DFT results

crystal; space group; case; theory; remark; result; experiment
zircon-type lanthanum orthovanadate; -; -; r2SCAN; -; exothermicity of the reaction with ice 0.00 eV per molecule; -
hexagonal elpasolite Cs2NaAlF6; R-3m; -; r2SCAN; -; "ρ_calc 4.37 g/cm³; ΔE vs. competing phases -28 meV per atom; crystal binding energy relative to isolated atoms 4.57 eV per atom"; -
KLuO2; R-3m; -; HSE06; -; calculated VBM–CBM gap 5.38 eV; -
SrPdN; P4/mmm; -; r2SCAN+rVV10; -; mean atomic volume 18.6 Å^3/atom; -
rhombohedral Cu1 Lu1 O2; R-3m, rhombohedral; element: Cu; PBEsol, harmonic; -; "lowest Γ-point optical phonon frequency (PBEsol, negative if imaginary) 110 cm^-1; GGA-PBEsol frequency of the top Gamma-point phonon excluding the LO shift 684 cm^-1; lowest phonon frequency at cell-doubling q-points (PBEsol, negative if imaginary) 27 cm^-1; most negative imaginary-mode wavenumber calculated with the PBEsol functional (0 if none) 0 cm^-1; highest phonon frequency calculated with PBEsol 737 cm^-1; average phonon wavenumber in GGA-PBEsol 292 cm^-1"; -
monoclinic Bi1 K5 O4 W1; P21, monoclinic; -; r2SCAN; without LO-TO splitting; top zone-centre optical mode 949 cm^-1; -
monoclinic Ca3 Nb8 O24 Sr4; Pm, monoclinic; -; r2SCAN; -; mean atomic volume 12.9 Å^3/atom; -
tetragonal SeO2 (selenious anhydride); P41212, tetragonal; -; r2SCAN+rVV10; -; magnetic moment per atom 0.00 Bohr magnetons per atom; -
trigonal P2 Sr1 Zn2; P-3m1, trigonal; carriers: both; PBEsol, with HSE06's band energies; -; "absolute value of the Seebeck coefficient S at p = 10¹⁸ cm⁻³ (p-type, same model) 390 μV K⁻¹; relative contribution of acoustic modes to the resistivity of holes, to the nearest 5% 5 %; hole density-of-states effective mass (HSE06 bands) 0.48 m0"; -
B2O3; P32; -; r2SCAN; -; heat of formation -2.51 eV per atom; B2O3 (amorphous): formation enthalpy -297.6 kcal/mol (298 K, glass)
CsCl-type PdIn; -; wavelength: 800, thickness: 10; PBEsol, from the optical spectrum; -; free-carrier plasma frequency ω_p 7.79 eV; -
orthorhombic La1 Sn1 Te3 Tl1; Imm2, orthorhombic; -; r2SCAN, of the electrons alone, at long wavelengths; -; "birefringence magnitude 0.521; index of refraction (n) 3.700"; -
BeSbAs; Pna21; -; r2SCAN; -; static ε_r 11.7; -
LiAu3Al4Ge; Imm2; -; PBEsol; -; heat of formation -0.38 eV per atom; -
orthorhombic As1 K2 Pd1; Cmcm, orthorhombic; -; PBEsol; -; "maximum on-site magnetic moment 0.11 μ_B; μ_0M_s 0.04 T; absolute spin polarisation at the Fermi level 18 %"; -
monoclinic Cl3 Li1 Te2; C2/m, monoclinic; -; r2SCAN+D4; without LO-TO splitting; top zone-centre optical mode 401 cm^-1; -
cubic La1 Pt1 Sb1; F-43m, cubic; -; r2SCAN; -; static ε_r 21.2; -
tetragonal Ba2 S6 Th1; P42/nmc, tetragonal; -; r2SCAN+rVV10 with independent particles and HSE06's gap; -; "high-frequency dielectric constant ε_∞ in the independent-particle approximation 5.38; spread in the absorption edge across light polarizations 0.32 eV; photovoltaic efficiency limit for an absorber thickness of 500 nm 6.7 %; linear absorption coefficient at a wavelength of 589 nm 0.00 per μm"; -
Cs2RbAlF6; Fm-3m; -; r2SCAN; -; heat of formation -3.44 eV per atom; -
orthorhombic BeTiO3 (beryllium titanate); Cmcm, orthorhombic; -; an optimally tuned hybrid; -; calculated VBM–CBM gap 4.35 eV; -
tetragonal Li2 O2 Zn1; P42/nmc, tetragonal; -; r2SCAN+D4; -; magnetic moment per atom 0.00 Bohr magnetons per atom; -
tetragonal Na2 Se4 Si1 Zn1; I-4, tetragonal; -; HSE06; -; calculated lowest direct bandgap 3.26 eV; -
trigonal C1 N4 Si2 Ta2; P-3m1, trigonal; -; r2SCAN+rVV10; -; "smallest principal value of ħω_p 0.27 eV; solar absorption efficiency of a flat surface 52 %; −Re(ε)/Im(ε) at a wavelength of 633 nm 0.00; R at 633 nm 24 %"; -
tetragonal Ca2MgSi2O7 (dicalcium magnesium disilicate); P-421m, tetragonal; -; r2SCAN; -; magnetic moment per atom 0.00 Bohr magnetons per atom; -
tetragonal NaAlI4 (sodium aluminum iodide); I-4, tetragonal; -; r2SCAN+rVV10; -; maximum e_33 over all orientations 0.18 C m⁻²; -
hexagonal H2 Li3; P63/mmc, hexagonal; -; r2SCAN; -; "smallest principal value of ħω_p 2.43 eV; solar absorption efficiency of a flat surface 55 %; −Re(ε)/Im(ε) at a wavelength of 633 nm 0.00; R at 633 nm 30 %; visible light transmission (VLT) at 10 nm film thickness 82 %"; -
orthorhombic Ba1 O4 Tb2; Pnma, orthorhombic; -; r2SCAN; -; "ρ_calc 7.81 g/cm³; ΔE vs. competing phases -30 meV per atom"; -
monoclinic Cl3 N1 O3 Zn2; C2, monoclinic; -; r2SCAN+rVV10; -; mean atomic volume 19.1 Å^3/atom; -
monoclinic Cr2 Mn1 Se4; C2/m, monoclinic; -; HSE06; -; calculated lowest direct bandgap 1.32 eV; -
Cs2PbAs2; Ibam; -; r2SCAN+rVV10; -; mean atomic volume 40.8 Å^3/atom; -
La3HfSb5; P63/mcm; -; a learned potential, at 300 K with vibrations, on a structure that the potential relaxed and DFT didn't; -; V(300 K) from an ML potential including phonons 28.00 Å^3/atom; -
SnCl3F; C2221; -; r2SCAN+rVV10; -; mean atomic volume 27.8 Å^3/atom; -